DFT results

Q: What does transition-state theory on HSE06-D3(BJ)//r2SCAN+rVV10 (no better than guessing on published processes) give for the initial uptake of BCl3 with no inhibitor on Si(110), with one H on each top Si atom versus amorphous SiO2 with 4.1 OH per nm² (precursor at 10 Pa) (remark: r2SCAN+rVV10 missed its lab check on sticking probabilities; first steps on ideal surfaces, not a film's selectivity; one patch of a glass that a learned potential made; the limits are for a further step that takes 1 s or no time; the slab has a lower form; this approach missed its lab check on selectivity)?
A: The lower limit of log10 of the uptake rate on H-terminated Si(110) over that on SiO2 (400 °C) is -15.1, the lower limit of log10 of the uptake rate on H-terminated Si(110) over that on SiO2 (500 °C) is -13.1, the lower limit of log10 of the uptake rate on H-terminated Si(110) over that on SiO2 (600 °C) is -11.6, the upper limit of log10 of the uptake rate on H-terminated Si(110) over that on SiO2 (400 °C) is -8.5, the upper limit of log10 of the uptake rate on H-terminated Si(110) over that on SiO2 (500 °C) is -7.4 and the upper limit of log10 of the uptake rate on H-terminated Si(110) over that on SiO2 (600 °C) is -6.5.